Calculated properties

## intermetallic Ca$_6$Ir$_6$AlGa$_2$ (Immm)
PET-OMat-S (machine-learned potential) results
transverse wave speed c$_T$ in a polycrystalline solid: 2.151 km s⁻¹
Debye temperature from elastic constants: 260.4 K

## ordered In$_{0.25}$Al$_{0.75}$As$_{0.5}$Sb$_{0.5}$ (Cm)
N12 results
transverse wave speed c$_T$ in a polycrystalline solid: 2.618 km s⁻¹
Debye temperature from elastic constants: 290.4 K

## Ga$_2$AgAsSeS (C222$_1$)
PET-OMat-S (machine-learned potential) results
transverse wave speed c$_T$ in a polycrystalline solid: 2.199 km s⁻¹
Debye temperature from elastic constants: 253.9 K

## ordered Zr$_{0.5}$Ti$_{0.5}$CoNi$_6$ (I4/mmm)
DFT (PBEsol) results
transverse wave speed c$_T$ in a polycrystalline solid: 3.193 km s⁻¹
Debye temperature from elastic constants: 475.2 K

## niobium molybdenum chromium carbide (NbMoCr$_3$C$_2$) (Cm)
DFT (r2SCAN) results
transverse wave speed c$_T$ in a polycrystalline solid: 4.105 km s⁻¹
Debye temperature from elastic constants: 619.3 K

## tantalum niobium carbide (TaNbC) (Pmc2$_1$)
DFT (r2SCAN) results
transverse wave speed c$_T$ in a polycrystalline solid: 3.564 km s⁻¹
Debye temperature from elastic constants: 490.4 K

## strontium scandium oxide (Sr$_2$Sc$_2$O$_5$) (C2/m)
DFT (PBEsol) results
transverse wave speed c$_T$ in a polycrystalline solid: 3.173 km s⁻¹
Debye temperature from elastic constants: 431.8 K

## Ba2Mg2Au2Si3Ge (C2)
PET-MAD-S 1.6 (machine-learned potential) results
transverse wave speed c$_T$ in a polycrystalline solid: 2.557 km s⁻¹
Debye temperature from elastic constants: 299.4 K

## Mg$_6$TeSe$_5$ (C2/m)
HSE12 results
transverse wave speed c$_T$ in a polycrystalline solid: 3.142 km s⁻¹
Debye temperature from elastic constants: 373.5 K

## Bi$_2$Sr$_3$Ba$_3$SbCl$_3$ (Cm)
hybrid DFT (HSE06) results
transverse wave speed c$_T$ in a polycrystalline solid: 1.188 km s⁻¹
Debye temperature from elastic constants: 117.0 K

## ordered Cd$_{0.8}$Zn$_{0.2}$S$_{0.2}$Te$_{0.4}$Se$_{0.4}$ (C2)
Stillinger-Weber (force field) results
transverse wave speed c$_T$ in a polycrystalline solid: 2.216 km s⁻¹
Debye temperature from elastic constants: 240.9 K

## CsZnI3 (C2/m)
DFT (PBEsol) results
transverse wave speed c$_T$ in a polycrystalline solid: 0.918 km s⁻¹
Debye temperature from elastic constants: 87.53 K

## ordered Mg$_{0.25}$Zn$_{0.25}$Hg$_{0.5}$Se$_{0.25}$Te$_{0.75}$ (Pmm2)
DFT (PBEsol) results
transverse wave speed c$_T$ in a polycrystalline solid: 1.559 km s⁻¹
Debye temperature from elastic constants: 166.2 K

## TaNb5Ga2N2 (Amm2)
PET-OMat-S (machine-learned potential) results
transverse wave speed c$_T$ in a polycrystalline solid: 2.959 km s⁻¹
Debye temperature from elastic constants: 401.0 K

## intermetallic ZrNi$_5$Pt$_3$ (Imm2)
SevenNet-0 (machine-learned potential) results
transverse wave speed c$_T$ in a polycrystalline solid: 2.072 km s⁻¹
Debye temperature from elastic constants: 291.2 K

## ordered Ag$_2$HgSnSe$_{3.5}$S$_{0.5}$ (Pm)
SevenNet-0 (machine-learned potential) results
transverse wave speed c$_T$ in a polycrystalline solid: 1.180 km s⁻¹
Debye temperature from elastic constants: 129.9 K